An O atom (bonded to 2 In and 2 Zn at 1.95 to 2.21 Å) in amorphous In-Zn oxide (In:Zn = 1:2) (defect-free, quenched sample 3) was studied in r²SCAN with semicore states (remark: such values missed their lab check; a learned potential made the glass), where its ¹⁷O C_Q equals -1.42 MHz.

Within HSE, Ni substituting for La in A-type lanthanum oxide (charge -1, spin 1, about C3v symmetry, nucleus: O with 1 Ni at 2.00 Å and 3 La at 2.33 Å, 2.0 Å from the atom with the most spin) is found to have a N_p↑ − N_p↓ in the atom's PAW sphere of 0.054 electrons.

Al,Si-codoped polar orthorhombic (Pca2_1) ZrO2 with Al on 6.25% and Si on 3.12% of the cation sites and compensating vacancies on 1.56% of the O sites (zero stress, single Zr29Al2SiO63 SQS, homogeneous polarization switching via Pbcm, O ions crossing the cation planes) was studied in r²SCAN (remark: the same calculation in r2SCAN+rVV10 missed its lab check; the polar phase is strongly distorted; real films switch at far lower fields), where its E_c,int from the path's maximum slope, forward direction equals 13.9 MV/cm and its E_c,int from the path's maximum slope, backward direction equals 32.6 MV/cm.

the protonolysis reaction Nb(CH3O)3F2(g) + CH3OH(g) → Nb(CH3O)4F(g) + HF(g) was studied in ωB97X-D3(BJ), where its 298 K reaction entropy at 1 bar equals -16.2 J/(mol K) and its ΔZPVE from reactants to products equals -6.1 kJ mol⁻¹.

Within LAK on r²SCAN geometries, a Ga atom (bonded to 5 O; 3.73 Å from the defect) at interstitial H (charge +1; as a hydroxyl; nearest metals Ga at 2.4 Å, Ga at 2.5 Å, Ga at 2.7 Å, Ga at 3.0 Å and Ga at 3.5 Å) in am-Ga2O3 (remark: such values missed their lab check; a learned potential made the glass; includes a lasting rearrangement of the glass) is found to have a ⁷¹Ga C_Q of -25.9 MHz.

a-In-Sb-O (In:Sb = 5:1) containing an H_i defect (+1 charge, hydroxyl H on an O linked to In at 2.16, 2.19, 2.32 Å, next O at 1.79 Å from H) was studied in r²SCAN (remark: a learned potential made the glass; this method's wavenumbers just missed their lab check), where its harmonic wavenumber of the O–H stretching mode equals 3253 cm-1, its O-H bond length equals 0.990 Å and its Bader net charge on hydrogen equals 0.62 e.

The band of the antisymmetric C-H stretch of CH3 bonded to N (the lower in wavenumber of 2 such; 6 modes per cell) at the reacting site after the step O-Mo(NMe2)3* → O-MoH(NMe2)2* + MeN=CH2 (earlier: Mo(NMe2)4 binds at O-H and loses NMe2 as HNMe2) on (101) surface of α-cristobalite SiO2 with 4.9 Q³ silanols/nm² (1.6 nm² supercell) was studied in r²SCAN+rVV10 (remark: such values missed their lab check in r2SCAN+rVV10; the product may have lower forms), where its minimum harmonic wavenumber among the band's modes equals 3021 cm-1, its highest harmonic normal-mode frequency within the band equals 3084 cm-1, its harmonic wavenumber for polarization perpendicular to the surface equals 3038 cm-1 and its harmonic IR band position for light polarized parallel to the surface equals 3062 cm-1.

The reaction Si-C + HCl → Si-Cl + H-C of one molecule with one Si-C bond in Si40C44H60 model of a-SiC:H at 42 at% H (minimum encountered when sampling such bonds) was studied in r²SCAN+rVV10 (remark: this method missed its lab check on reaction energies; the glass is a bond-switching model), where its reaction energy relative to the gas-phase molecule and the pristine glass (negative = exothermic) equals -1.66 eV.

Within HSE06 on r²SCAN geometries, an O atom (bonded to 3 In and 1 Ga; 2.75 Å from the defect) at interstitial H (charge -1; as H on metal; nearest metals In at 2.0 Å, In at 2.0 Å, Ga at 3.0 Å, Ga at 3.2 Å and In at 3.5 Å) in amorphous In-Ga oxide (In:Ga = 2:1) (remark: such values missed their lab check; a learned potential made the glass; usually not the lowest form at this charge; includes a lasting rearrangement of the glass; the sign means little, as η is near 1) is found to have a ¹⁷O C_Q of -2.71 MHz.

Within LAK on r²SCAN geometries, an H atom (neighbours Ga at 1.57 Å (which has 3 O), Zn at 2.01 Å (4 O); nearest O at 2.57 and 2.71 Å) at an O vacancy holding one H (charge -1; as H on metal; the missing O was bonded to 2 Ga and 1 Zn; nearest metals Ga at 1.7 Å, Zn at 2.0 Å, Ga at 2.5 Å, Zn at 3.0 Å and Ga at 3.1 Å) in amorphous gallium-zinc oxide (2:1 Ga:Zn) (remark: such values missed their lab check, which had only other elements; a learned potential made the glass; metals trap two of the electrons) is found to have a C_Q (e²qQ/h) of ²H of 0.080 MHz and a η (EFG) of 0.22.

a threefold-coordinated N with a dangling bond (bonded to two Si and one Ga) near Si3N4/Al0.25Ga0.75N interfaces on polar Al0.25Ga0.75N faces (1.4 Å into a-Si3N4 from interface 1, where Si3N4 meets the metal-polar (0001) face of Al0.25Ga0.75N) was studied in HSE (remark: one site in one model; one charge is only metastable; the glass itself may hold the carrier; the carrier is trapped on other atoms nearby; this method missed its lab check), where its defect transition level (+1/0) above E_V of Al0.25Ga0.75N equals 0.43 eV.

Within HSE06-D3//r²SCAN+rVV10, hexafluoroacetylacetone (enol) adsorbed on hydroxylated rutile SnO2(110), with 4.7 terminal OH and 4.7 bridging OH per nm² (coverage 0.78 per nm², intact) (remark: not checked against measurements; depends on the slab's thickness) is found to have an E_ad (negative values indicate attraction to the surface) of -0.71 eV.

Li on Ga's site next to O on N's site in wurtzite GaN (P63mc) (charge 0, spin 1/2, about Cs symmetry, nucleus: Ga with 4 N at 1.94 to 1.95 Å, 4.38 Å from the atom with the most spin, mean of 2 alike) was studied in r²SCAN on HSE06 geometries (remark: the isotropic part lacks core polarization; in a test radical the isotropic part was over 25% off the all-electron value), where its isotropic hf interaction constant a of ⁶⁹Ga equals -10.4 MHz and its axial hyperfine coupling constant b of ⁶⁹Ga (with A∥ = a + 2b) equals 0.88 MHz.

crystalline BP (F-43m) containing 6.25 C_P impurities per hundred P sites (2.7×10²¹ cm⁻³) (periodically doped with neutral impurities, r2SCAN cell parameters from before doping, excluding SOC) was studied in HSE06 on r²SCAN geometries (remark: this method missed its lab check), where its m_opt (pristine host, rigid-band model, equal hole density) equals 0.442 mₑ and its unscreened plasma frequency ħω_p (rigid-band model of the undoped host, same hole density) equals 2.89 eV.

A surface Mg atom (bonded to H and 5 O; level with the adsorbate-free surface's top heavy atom) beside intact adsorbed SiH2(NEt2)2 on bare MgO(100) surface (adsorbed at an areal density of 0.57/nm²) was studied in r²SCAN+rVV10, where its r(Mg-H) equals 2.02 Å, its smallest bonded Mg–O distance equals 2.03 Å and its maximum bond distance r_max(Mg–O) equals 2.21 Å.

the product complex of the gas-phase abstraction WOF4 + GeH3 → WOF3 + GeH3F (doublet) was studied in ωB97X-D3(BJ), where its scissile W–F bond distance equals 2.16 Å, its Mayer bond order for the tungsten–fluorine bond that undergoes cleavage in the reaction equals 0.30, its Ge–F separation for the bond created by the reaction equals 1.83 Å and its germanium-fluorine bond order from Mayer analysis for the bond that the reaction forms equals 0.64.

Within PBEsol on HSE06 geometries, Zr on Hf's site in HfO2 (Pca21) (charge -1, spin 1/2, about C1 symmetry, nucleus: Zr with 7 O at 2.10 to 2.29 Å, part of the defect and with the most spin) (remark: hardly checked against measurements for such a metal; the electron may be partly the host's own; the orbital term is left out, and may be large; the isotropic part lacks core polarization) is found to have an anisotropic component (A∥ − A_iso)/2 of the ⁹¹Zr hyperfine tensor of -15.7 MHz.

Within PBEsol on HSE06 geometries, Li on Al's site in alpha-Al2O3 (R-3c) (charge -1, spin 1/2, about C1 symmetry, nucleus: O with 3 Al at 1.80 to 1.86 Å and 1 Li at 2.23 Å, 2.69 Å from the atom with the most spin) is found to have an a_iso(¹⁷O) of -1.15 MHz, an electron–nuclear dipolar coupling constant T for ¹⁷O (A∥ = A_iso + 2T) of -5.54 MHz, a ¹⁷O NQCC of 3.49 MHz and a spin density integrated over the atom's Voronoi cell of 0.033 electrons.

the reaction Si3H8* → SiH3SiH2SiH2* + H* on Si-terminated tetragonal WSi2(112) precovered with 9.6 Si per nm² (1.24 nm² cell) was studied in harmonic transition-state theory on RPBE//rev-vdW-DF2, where its log10 of the reactive sticking coefficient at 300 °C equals -13.2.

cyclo[C(CHCHO)CHCHCHCH]* + O* → cyclo[C(CHCO)CHCHCHCH]* + OH* on Rh(100) was studied in optB88-vdW//rev-vdW-DF2 (remark: the same calculation in rev-vdW-DF2 missed its lab check), where its activation energy E_a (reference: reactants adsorbed separately) equals 1.11 eV.

Within rev-vdW-DF2 on r²SCAN+rVV10 geometries, a lone H atom on free-standing graphene missing two adjacent carbon atoms (remark: r2SCAN+rVV10 missed the one such barrier measured; only between two bound sites, not for getting free; leaving the opening costs more; partly strain, at r2SCAN+rVV10's lattice constant) is found to have a penetration barrier with respect to the deepest adsorption minimum of 0.05 eV.

a shorted capacitor of polar (Pca21) Hf0.5Zr0.5O2 (001) between Ti-ended TiN(111) electrodes (8 cation planes thick, ordered alloy, rock-salt TiN strained to fit the film, abrupt single-domain model, polarization counted from cubic fluorite, polarized from bottom to top, with one added H atom between cation planes 5 and 6 from the bottom, one per 79 Å², neutral cell, planes counted from the interface that the polarization points away from) was studied in r²SCAN+rVV10 (remark: not checked against measurements; the film became distorted at an interface), where its layer-resolved density of states at E_F for cation layer 7 equals 0.040 per eV per cation and its layer-resolved density of states at E_F for cation layer 8 equals 0.28 per eV per cation.

Within r²SCAN with semicore states, an O atom (bonded to 1 In and 2 Ga at 1.87 to 2.13 Å) in amorphous indium-gallium oxide (1:2 In:Ga) (sample 5, generated by quenching, no defect introduced) (remark: such values missed their lab check; a learned potential made the glass) is found to have a ¹⁷O C_Q of 5.19 MHz.

parallel bilayer MoSi2N4 sliding AbBcBbA BcCaCcB → AbBcBbA CaAbAaC (sites lettered from the bottom, anions in capitals) (+4% equibiaxial strain, bottom-up stacking notation, uppercase anions) was studied in LDA (remark: not checked against measurements), where its shear DW energy (FK model) equals 1.639 eV/nm, its Frenkel-Kontorova tensile soliton energy equals 2.640 eV/nm and its tensile domain wall width (Frenkel-Kontorova model) equals 10.24 nm.

the IrO2/o-Hf0.5Zr0.5O2/IrO2 stack in short circuit ((001)-oriented Pca2_1 film, O-terminated (100) electrodes) (8 cation planes thick, ordered alloy, rutile IrO2 strained to fit the film, abrupt single-domain model, polarization counted from cubic fluorite, with 1/2 N added for each outermost cation at its top interface, polarized away from the top interface) was studied in r²SCAN+rVV10 (remark: the same calculation in HSE06 missed its lab check; an electrode reconstructed), where its E_C − E_F at the interface that the polarisation points away from equals 2.97 eV, its electron Schottky barrier height with polarization pointing toward the interface equals 1.60 eV, its p-type SBH (polarization away from the interface) equals 1.60 eV and its hole SBH at the interface on the head side of the polarization vector equals 2.96 eV.

Diffusion of interstitial Au in vanadium aluminum carbide (P63/mmc) was studied in r²SCAN, where its local magnetic moment on Au in the most stable configuration equals 0 μB, its relaxation volume Ω_rel of the lowest-energy state equals 21.0 Å^3, its closest Au-Al contact in the lowest-energy structure equals 2.24 Å and its closest Au-V contact in the lowest-energy structure equals 2.74 Å.

Within r²SCAN, an O atom (bonded to 1 In and 2 Ga; 3.75 Å from the defect) at interstitial H (charge +1; as a hydroxyl; nearest metals Ga at 2.4 Å, In at 2.5 Å, In at 2.5 Å, Zn at 2.7 Å and Ga at 2.9 Å) in amorphous In-Ga-Zn oxide (In:Ga:Zn = 1:3:2) (remark: not checked against measurements; a learned potential made the glass; without the cell's charged background, about 0.2 eV higher per unit of positive charge; with the core hole its sign may differ) is found to have an O 1s binding energy shift in the initial-state approximation, relative to the O mean in the pristine film of 0.25 eV and an initial-state ΔBE(O 1s) vs. the same atom without the defect of -0.06 eV.

Within r²SCAN on HSE06 geometries, Li substituting for Al next to Ga substituting for Al in aluminum nitride (charge +1, spin 3/2, about Cs symmetry, nucleus: Ga with 4 N at 1.92 to 1.96 Å, part of the defect, 3.8 Å from the atom with the most spin) is found to have a ⁶⁹Ga quadrupole coupling constant of 17.3 MHz and a spin density integrated over the atom's Voronoi cell of -0.001 electrons.

Within r²SCAN+rVV10//rev-vdW-DF2, the reaction Ru(cymene)(chd)* → Ru(cyclo[CH2CHCHCHCHCH])(cymene)* + H* on Ru(10-15) precovered with 5.9 CO per nm² (1.69 nm² cell, chd: 1,3-cyclohexadiene, cymene: p-cymene) (remark: the same calculation in rev-vdW-DF2 missed its lab check on clean surfaces' barriers; the barrier may be too high, as the path starts above the reactants' lowest state) is found to have a TS energy shift, covered minus clean surface, gas-referenced of 1.47 eV.

a slab model of the orthorhombic Pca21 ZrO2 (100) surface (free-standing, 6 cation layers) (polar axis along c, each face with 1 extra O in peroxide form per 26 Å² surface cell) was studied in r²SCAN+rVV10 (remark: not checked against measurements; the bare film is only metastable; it may have no barrier to the lower form; only metastable), where its adsorption energy per O atom as peroxide, relative to the bare film and O2 (negative if favorable) equals -0.061 eV and its ionization potential change ΔI compared with the bare slab (bulk valence band top to vacuum level, both faces averaged) equals -0.09 eV.

Within r²SCAN+rVV10, the reaction In(CH3)3(g) → In(CH3)2* + CH3* (dissociative adsorption) at two neighbouring rebonded atoms at a step's foot (bare Si and bare Si) on 2×1-reconstructed Si(001) with rebonded SB steps, otherwise H-terminated (surface cell area 4.73 nm²) is found to have a transition-state interatomic distance of the In–Si bond made in the reaction of 3.15 Å, a transition-state interatomic distance of the C–Si bond made in the reaction of 2.79 Å, a transition-state interatomic distance of the In–C bond broken in the reaction of 2.36 Å and a lower bound on the imaginary vibrational wavenumber of the transition state of 306 cm-1.

An O atom (bonded to 2 In and 1 Ga; 3.97 Å from the defect) at interstitial H (charge -1; as H on metal; nearest metals In at 1.9 Å, In at 2.0 Å, Zn at 2.5 Å, In at 3.0 Å and In at 3.6 Å) in amorphous phase of In-Ga-Zn-O with 10:1:1 cation stoichiometry was studied in r²SCAN (remark: not checked against measurements; a learned potential made the glass; usually not the lowest form at this charge; without the cell's charged background, about 0.2 eV higher per unit of positive charge; with the core hole its sign may differ), where its O 1s binding energy shift in the initial-state approximation, relative to the O mean in the pristine film equals -0.18 eV and its initial-state ΔBE(O 1s) vs. the same atom without the defect equals -0.12 eV.